Simulation summary

| Formula | Space group | Case | Functional | Remark | Result |
|---|---|---|---|---|---|
| ordered Mg0.25Zn0.75O | No. 8 | Va_Zn, Wyck. 2a, frac. coords. 0.5 0 0.49 | r²SCAN with HSE06 band edges | further charges may be stable | zero-phonon transition energy for electron capture by the q = -1 defect 1.25 eV; relaxation energy for electron capture in charge state -1 0.64 eV; avg. phonon energy (e⁻ capture at q = -1) 57 meV; Huang–Rhys factor (lower bound) for electron capture in the -1 charge state 11.4; classical NMP barrier (e⁻ capture, initial charge state -1) 0.14 eV; emission peak energy for radiative electron capture in charge state -1 0.61 eV |
| anatase TiO2 | - | migration of the Si interstitial, net charge +4 | RPA+ on r²SCAN's orbitals | this method missed its lab check | migration barrier in all three dimensions 1.70 eV |
| (001)-oriented Gd2WO6 surface | No. 19 | top layer O, then O, O and W | r²SCAN | - | surface energy γ 1.2 J/m² |
| Cu12Sb3AsS16 | Amm2 | (100) surface, ending in CuSbS2 over S, 2 Cu, S, CuSbS2 and Cu2S2 | r²SCAN | - | work function φ 5.4 eV |
| HfSiO4 | No. 141 | F_O | HSE | the host may rearrange around F_O(-1) | metastable (-/0) defect level above the top of the valence band 4.73 eV; metastable (-/0) defect level below the bottom of the conduction band 2.51 eV |
| (103)-oriented Sr2Cu3O4Cl2 surface | No. 139 | top layer a half-occupied layer of Cu, then O2Cl | r²SCAN | - | surface energy γ 0.7 J/m² |
| SrTiSiO5 | C2/c | Nb on Ti's site | r²SCAN with HSE06 band edges | further charges may be stable | N_unpaired (q = +1) 0.00; N_unpaired (q = 0) 1 |
| SrZnPF | No. 129 | C_P | r²SCAN with HSE06 band edges | further charges may be stable | N_unpaired (q = 0) 1; N_unpaired (q = -1) 0.00 |